DFT results

[PBEsol] Sc2TaCo in Imm2, +1% biaxial strain in the (010) plane: DOS near EF (about ±0.2 eV) = 0.927 states/eV per atom, average vF = 2.565 10⁵ m/s, E(ε) − E(0) = 2.461 meV/atom, direction-averaged in-plane stress σip (positive for tension) = 2.212 GPa